Simulation summary

With DFT (LDA), we obtain for a neutral vacant Sn site (Va_{Sn}) in trigonal SnSi₂CGe₂ (P3m1, #156) (24-site supercell, all Δμ = 0 relative to the elemental phases) (remark: doubtful: it includes the strain energy of another functional's geometry) a defect formation energy of 3.96 eV.
With PBE+D3(BJ), we obtain for a neutral Ga vacancy in zinc-blende GaAs (F-43m) (32-atom cell, Ga-rich) (remark: doubtful: it includes the strain energy of another functional's geometry) a defect formation energy of 3.36 eV.
Calculations on a neutral Li interstitial in ZrTe2 (P-3m1) (27-atom cell, Te-rich) with SevenNet-l3i5 (machine-learned potential) (remark: doubtful: it includes the strain energy of another functional's geometry) yield a defect formation energy of -1.14 eV.
With RPBE, we obtain for neutral interstitial F (Fᵢ) in tetragonal SnSi₅ (I-4m2, #119) (30-atom simulation cell, Si-rich chemical potentials) (remark: doubtful: it includes the strain energy of another functional's geometry) a defect formation energy of -1.18 eV.
Calculations on a neutral As-on-Ag antisite in SrAgNiAs2 (I-4m2) (under +2% of biaxial strain in the (001) plane, 25-atom cell, from the pure elements) with PET-OMat-S (machine-learned potential) yield a defect formation energy of 0.79 eV.
With DFT-PBE, we obtain for a neutral vacant Li site (Va_{Li}) in orthorhombic LiInSnO₄ (Pmc2₁, #26) (28-site supercell, all Δμ = 0 relative to the elemental phases) a defect formation energy of 4.68 eV.
Calculations on neutral interstitial H (Hᵢ) in trigonal TiSi₅C₆ (P3m1, #156) (48-site supercell, all Δμ = 0 relative to the elemental phases) with DFT-PBE (remark: doubtful: it includes the strain energy of another functional's geometry) yield a defect formation energy of 0.75 eV.
Calculations on a neutral Ga vacancy (site 2 of 6) in Ga6PAs3Sb2 (P3m1) (36-atom cell, from the pure elements) with DFT-PBE yield a defect formation energy of 1.43 eV.
When Ag (fcc, Fm-3m) is measured, the vacancy formation energy is 1.11 eV. Calculations on a neutral vacancy (Va_{Ag}) in cubic Ag (Fm-3m, #225) (27-site supercell, all Δμ = 0 relative to the elemental phases) with DFT-PBE yield a defect formation energy of 0.87 eV.
Calculations on a neutral vacant O site (Va_{O}) (next to 1 V) in tetragonal VNbMo₂O₁₀ (P4mm, #99) (28-site supercell, all Δμ = 0 relative to the elemental phases) with MS2 (remark: doubtful: it includes the strain energy of another functional's geometry) yield a defect formation energy of 2.66 eV.
Calculations on a neutral vacant Ta site (Va_{Ta}) in half-Heusler TaCoSb (24-site supercell, all Δμ = 0 relative to the elemental phases) with PET-OMat-S (machine-learned potential) yield a defect formation energy of -3.37 eV.
Calculations on a neutral Mg-on-Hg antisite in Mg2HgSeTe2 (I-4m2) (under +2.4% of biaxial strain in the (001) plane (on the ordered crystal's own axes), 30-atom cell, from the pure elements) with DFT-r2SCAN (remark: doubtful: it includes the strain energy of another functional's geometry) yield a defect formation energy of -1.78 eV.
With PBE+D3, we obtain for a neutral vacant Se site (Va_{Se}) (site 1 of 2) in trigonal Al₄TeSe₂S (P3m1, #156) (32-site supercell, all Δμ = 0 relative to the elemental phases) (remark: doubtful: it includes the strain energy of another functional's geometry) a defect formation energy of 3.43 eV.
Calculations on a neutral native Si interstitial (Siᵢ) in orthorhombic Pt₄GeSi₃ (Pmc2₁, #26) (32-site supercell, all Δμ = 0 relative to the elemental phases) with LAK (remark: doubtful: it includes the strain energy of another functional's geometry) yield a defect formation energy of 4.60 eV.
With DFT-PBEsol, we obtain for a neutral S vacancy (site 2 of 4) in Zn3S2Se (P3m1) (36-atom cell, from the pure elements) a defect formation energy of 3.75 eV.
With MACE-MPA-0 (machine-learned potential), we obtain for a neutral vacant O site (Va_{O}) (site 6 of 6) in trigonal MgZn₂O₃ (P3m1, #156) (48-site supercell, all Δμ = 0 relative to the elemental phases) a defect formation energy of 4.93 eV.
With DFT-PBEsol, we obtain for a neutral vacant Nb site (Va_{Nb}) in monoclinic TiTa₂NbC₄ (P2/m, #10) (32-site supercell, all Δμ = 0 relative to the elemental phases) a defect formation energy of 5.50 eV.
With WC, we obtain for neutral antisite Pt on the Ge sublattice (Pt_{Ge}) in orthorhombic PtGe₂ (Pnnm, #58) (24-atom simulation cell, Ge-rich chemical potentials) (remark: doubtful: it includes the strain energy of another functional's geometry) a defect formation energy of 2.07 eV.
With PET-OMat-S (machine-learned potential), we obtain for a neutral vacant In site (Va_{In}) (site 1 of 6) in trigonal In₆PAs₅ (P3m1, #156) (36-site supercell, all Δμ = 0 relative to the elemental phases) a defect formation energy of 3.08 eV.
Calculations on a neutral vacant O site (Va_{O}) (site 2 of 2) in rhombohedral ScGaAl₂O₆ (R3, #146) (40-site supercell, all Δμ = 0 relative to the elemental phases) with DFT-PBEsol yield a defect formation energy of 6.41 eV.
Calculations on a neutral Se-on-Mo antisite (next to 3 S and 3 Te) in Mo2S2SeTe (P3m1) (24-atom cell, from the pure elements) with SevenNet-0 (machine-learned potential) (remark: doubtful: it includes the strain energy of another functional's geometry) yield a defect formation energy of 3.34 eV.
Calculations on a neutral vacant Ge site (Va_{Ge}) (next to 3 Fe and 6 Hf) in trigonal HfFeGe (P31m, #157) (27-site supercell, all Δμ = 0 relative to the elemental phases) with DFT-PBE (remark: doubtful: it includes the strain energy of another functional's geometry) yield a defect formation energy of 2.80 eV.
Calculations on a neutral Te-on-In antisite in a sheet of GeIn2Te4 (28-atom cell, from the pure elements) with DFT (LDA) (remark: doubtful: it includes the strain energy of another functional's geometry) yield a defect formation energy of 0.83 eV.
With PBE+D3(BJ), we obtain for neutral antisite As on the Al sublattice (As_{Al}) (site 1 of 3) in orthorhombic Ga₃Al₃P₄As₂ (Pmm2, #25) (24-site supercell, all Δμ = 0 relative to the elemental phases) a defect formation energy of 2.59 eV.